First-principles data

At the RPBE on r2SCAN geometries level, the recoil ejection of S from the surface of pristine Mo(100) after an uptake of 5.1 S atoms nm⁻² (S recoil perpendicular to and away from the surface, outermost site, 5 S–Mo surface bonds, cell area 0.79 nm², 0 K) (remark: the same calculation in r2SCAN missed its lab check on differences between elements' cohesive energies) shows a frozen-atom removal energy (to take neutral S far away with every atom frozen) of 6.18 eV.
According to PBEsol (partly with r2SCAN force constants) + T-matrix and Boltzmann transport, N incorporated on the Se sublattice (NSe) in ZnSe (defects of charge -1, ignoring scattering from mobile carriers) (remark: the same calculation in r2SCAN missed its lab check on dopants that give free carriers; the defect's scattering is probably a little low) has a lattice thermal conductivity at 300 K (1e17 defects/cm³) of 18.1 W/(m K), a lattice thermal conductivity at 300 K (1e18 defects/cm³) of 18.1 W/(m K), a lattice thermal conductivity at 300 K (1e19 defects/cm³) of 17.6 W/(m K), a lattice thermal conductivity at 300 K (1e20 defects/cm³) of 14.9 W/(m K) and a lattice thermal conductivity at 300 K (1e21 defects/cm³) of 8.17 W/(m K).
According to r2SCAN+rVV10, one N2 molecule in InGaZnO4 in the amorphous state (lowest-energy interstitial site of one cell, centre 2.12 Å from the nearest pristine host atom, shortest contact with the host N···Zn 2.06 Å, static configuration) (remark: a learned potential made the glass; bonds of the glass change) has a harmonic wavenumber of the guest with the glass held still (highest mode) of 2430 cm-1, a harmonic wavenumber of the guest with the glass held still (2nd highest mode) of 310 cm-1, a harmonic wavenumber of the guest with the glass held still (3rd highest mode) of 250 cm-1, a harmonic wavenumber of the guest with the glass held still (4th highest mode) of 210 cm-1, a harmonic wavenumber of the guest with the glass held still (5th highest mode) of 190 cm-1 and a harmonic wavenumber of the guest with the glass held still (6th highest mode) of 170 cm-1.
At the dielectric-dependent range-separated hybrid r2SCAN level, Si_Sn in a puckered SnS single layer without substrate (remark: the defect holds the carrier little better than the perfect sheet does; the same atoms are lower as another defect; one charge is never the lowest in HSE06 (negative U); such values missed their lab check) shows a transition level above valence band (0/-1) of 2.81 eV, a transition level below conduction band (0/-1) of 0.27 eV and a transition level relative to the vacuum level (0/-1) of -2.86 eV.
According to PBEsol ΔSCF on r2SCAN+rVV10 geometries, a Si atom (in C6H15O3Si; bonded to 3 O, and to O of the surface) of reacted Si(OEt)4 (split into C6H15O3Si (on Hf and O) and C2H5O (on Hf)) on clean m-HfO2(001) (adsorbate coverage of 0.95 per nm²) (remark: its lab check passed, but had no case like this; the surface is metastable, as it has a lower form; other products may be lower) has a core-level Si 2p3/2 binding energy (from the vacuum level of the adsorbate-free surface, calibrated to one measured line) of 108.63 eV.
According to DFT (PBEsol), an ordered alloy formed by replacing 1 out of every 16 Cu atoms with Rh in Cu (space group Fm-3m) (Cu15Rh, neutral, Im-3m symmetry) has a mean lattice constant a (of the host's cell) of 3.581 Å.
At the r2SCAN meta-GGA level, Si incorporated on the Sb sublattice adjacent to Te incorporated on the Sb sublattice (SiSb–TeSb) in GaSb (charge 0, Cs symmetry, local vibrational mode: the 2nd highest of 3) shows a harmonic wavenumber of 360 cm-1, a harmonic wavenumber (64-site cell, one k-point) of 365 cm-1 and a harmonic wavenumber (³⁰Si in place of ²⁸Si at the defect's Si) of 350 cm-1.
At the harmonic transition-state theory on rev-vdW-DF2 level, the Ti(CH2)Cl3–H bond-breaking step Ti(CH3)Cl3* → Ti(CH2)Cl3* + H* on Al-terminated Al3Ti(110) with 5.7 C2H5 nm⁻² preadsorbed (surface cell area 1.4 nm²) (remark: this method missed its lab check on clean surfaces' barriers; the layer rearranges into a higher form than its reference, and a lower one may exist; a lower path may have been missed; may be too fast, as any rise to the separated fragments isn't counted) shows a log10 of the reaction probability per collision from the gas (300 °C, if the layer doesn't block it) of -18.2.
According to r2SCAN meta-GGA, Zr-doped α-Ga2O3 (R-3c) with 3.12% of the Ga sites substituted (1.3×10²¹ cm⁻³) (neutral dopants in a periodic supercell, undoped r2SCAN lattice parameters, without SOC) (remark: not checked against measurements) has a Fermi level above the conduction band edge (undoped host with as many electrons in jellium) of 1.284 eV.
At the HSE06 on r2SCAN geometries level, a Ga atom (bonded to 4 O and 1 H; to 4 O without the defect; 1.75 Å from the defect) at interstitial H (charge -1; as H on metal; nearest metals Zn at 1.6 Å, Ga at 1.7 Å, Ga at 3.0 Å, Ga at 3.1 Å and Ga at 3.6 Å) in amorphous oxide of Ga and Zn in the atomic ratio 5:1 (remark: such values missed their lab check; a learned potential made the glass; usually not the lowest form at this charge) shows a quadrupole coupling C_Q of ⁷¹Ga of -24.0 MHz.
At the PBEsol on HSE06 geometries level, Bi on Ge's site next to a vacancy of Ge in diamond-cubic Ge (space group Fd-3m) (at the measured lattice, charge 0, spin 1/2, about Cs symmetry, nucleus: Ge with 3 Ge at 2.44 to 2.45 Å and 1 Bi at 2.76 Å, 4.58 Å from the atom with the most spin, mean of 2 alike) (remark: probably depends on the cell's size; sensitive to the k-mesh; the isotropic part lacks core polarization) shows an isotropic ⁷³Ge hyperfine coupling a of -4.76 MHz and an axial ⁷³Ge hyperfine coupling b (A∥ = a + 2b) of -1.45 MHz.
According to RPBE, CuBe (space group Pm-3m) (under (112)[-1-11] shear, all other stress components relaxed) has a true shear stress (at 17.5% shear strain) of 3.47 GPa and a true shear stress (at 21% shear strain) of 3.86 GPa.
At the r2SCAN meta-GGA level, an N dangling bond (backed by three Ga) near the interface of Si3N4 on GaN(1-100) (0.8 Å into the GaN from interface 1) (remark: one site in one model; shallow levels aren't counted; the carrier is trapped on other atoms nearby) shows a stable charge with the Fermi level at the VBM of GaN of 0.00 e and a stable charge with the Fermi level at the CBM of GaN of -1 e.
At the HSE06 on r2SCAN geometries level, an H atom (of a hydroxyl; nearest O at 0.979 and 2.19 Å; its O has Ga at 1.86 Å (which has 4 O), Ga at 2.00 Å (5 O)) at interstitial H (charge -1; as a hydroxyl; nearest metals Ga at 2.4 Å, Ga at 2.6 Å, Ga at 2.9 Å, Zn at 3.0 Å and Ga at 3.1 Å) in amorphous oxide of Ga and Zn in the atomic ratio 2:1 (remark: such values missed their lab check, which had only other elements; a learned potential made the glass; metals trap two of the electrons) shows a quadrupole coupling C_Q of ²H of 0.255 MHz and a field-gradient asymmetry η of 0.09.
According to HISS, a near-interface V_As in a pseudomorphic In0.5Ga0.5P/GaAs(001) heterostructure (2.1 Å into the GaAs from interface 1, site bonded to 4 Ga) (remark: one site in one model; shallow levels aren't counted; the defect moves or rebonds away from this site) has a stable charge with the Fermi level at the VBM of GaAs of 3 e and a stable charge with the Fermi level at the CBM of GaAs of -3 e.
According to r2SCAN meta-GGA, an interface-adjacent H interstitial in the Al2SiO5/GaN(0001) heterostructure (depth 1.8 Å in amorphous Al2SiO5 from interface 1 (Ga-polar (0001) GaN/a-Al2SiO5), q = +1: bonded to 1 O, q = -1: bonded to 1 Si) (remark: one site in one model; includes a wider rearrangement of the stack; the H stays a proton, with its electrons on the stack's own atoms; not converged with the cell's size; its depth differs with its charge; the same calculation in HSE06 missed its lab check) has an effective correlation energy U (charge 0) of -3.32 eV.
According to r2SCAN on HSE06 geometries, Te on Si's site next to interstitial F in diamond cubic Si (space group Fd-3m) (charge 0, spin 1/2, about C3v symmetry, nucleus: F with 1 Si at 1.72 Å, part of the defect, 6.02 Å from the atom with the most spin) (remark: the cell is far too small for this state; sensitive to the k-mesh; in a test radical the isotropic part was over 25% off the all-electron value) has an isotropic ¹⁹F hyperfine coupling a of 23.5 MHz and an axial ¹⁹F hyperfine coupling b (A∥ = a + 2b) of 1.78 MHz.
At the HSE06 ΔSCF level, a Hf atom (bonded to 7 O at 2.01 to 2.37 Å; 4.6 Å from the defect's centre; 0.3 Å into the amorphous HfO2 from the interface) at interstitial H (charge +1; 1.3 Å into the amorphous HfO2 from the interface) in a stack of a-HfO2/a-SiO2 stack (remark: atoms' shifts narrowly missed their lab check; one small model of the interface; includes a wider rearrangement of the stack; the frozen core made Hf's shifts 21% too large in test molecules) shows a core-level Hf 4f binding-energy shift (relative to the mean line inside the amorphous HfO2 without the defect) of 1.03 eV.
According to rev-vdW-DF2, the band of the C-H stretch of CH2 bonded to C and N (the higher in wavenumber of 2 such; one mode per cell) at the reacting site before the step O-Hf(NEtMe)(OH)2* + H2O → O-Hf(OH)3* + HNEtMe (earlier: Hf(NEtMe)4 binds at O-H and loses NEtMe as HNEtMe, then H2O replaces the grafted group's NEtMe with OH, releasing HNEtMe (twice)) on α-cristobalite SiO2(101) surface with 4.9 single silanol groups per nm² (cell area 1.6 nm²) (remark: such values missed their lab check in r2SCAN+rVV10) has a harmonic wavenumber of 2966 cm-1.
At the r2SCAN meta-GGA level, a pair of Mn atoms, each substituting for Ru, in Ru (space group P6_3/mmc) (96-site supercell, 3.78 Å apart on lattice sites 3.79 Å apart, 4 shared host neighbours, parallel moments) (remark: the functionals find different magnetic states; this functional magnetizes the host in some of these cells, perhaps spuriously) shows a magnetic moment of Mn of 3.21 μB.
According to DFT-LDA, α-PbO2-type TiO2 with 2 Y for Ti and 1 Mo for Ti in 16 formula units (lowest arrangement found, stress-free) (remark: the same calculation in r2SCAN+rVV10 missed its lab check; the rutile cell is partly reconstructed; the rutile cell can't hold a distortion that may lower it; the α-PbO2-type cell is partly reconstructed; these methods wrongly put other TiO2 phases below rutile; the α-PbO2-type cell's phonons weren't tested) has an energy relative to the rutile phase of -84.8 meV per formula unit.
According to r2SCAN meta-GGA, Pca2₁ Hf0.5Zr0.5O2 with Sr on 6.25% and W on 6.25% of the cation sites (cell relaxed to zero stress, single Hf14Zr14Sr2W2O64 SQS, lowest-energy polarization inversion path found with no imposed uniformity, 32 f.u.) (remark: not checked against measurements) has a switching barrier of 6.0 meV per formula unit.
At the r2SCAN meta-GGA level, an O atom (bonded to 1 In and 2 Zn; 1.99 Å from the defect) at interstitial H (charge +1; as a hydroxyl; nearest metals Zn at 2.4 Å, Zn at 2.6 Å, In at 2.7 Å, In at 2.9 Å and In at 2.9 Å) in amorphous oxide of In and Zn in the atomic ratio 2:1 (remark: such values missed their lab check; a learned potential made the glass) shows a quadrupole coupling C_Q of ¹⁷O of -4.83 MHz and a field-gradient asymmetry η of 0.66.
At the r2SCAN meta-GGA level, an O atom (bonded to 1 In and 2 Ga; 3.42 Å from the defect) at interstitial H (charge -1; as H on metal; nearest metals In at 1.8 Å, Ga at 2.3 Å, Ga at 2.5 Å, In at 3.0 Å and In at 3.1 Å) in amorphous oxide of In and Ga in the atomic ratio 1:2 (remark: not checked against measurements; a learned potential made the glass; usually not the lowest form at this charge; without the cell's charged background, about 0.2 eV higher per unit of positive charge; with the core hole its sign may differ) shows an initial-state O 1s binding-energy shift (relative to its element's mean in the defect-free film) of 0.42 eV and an initial-state O 1s binding-energy shift (relative to the same atom without the defect) of -0.22 eV.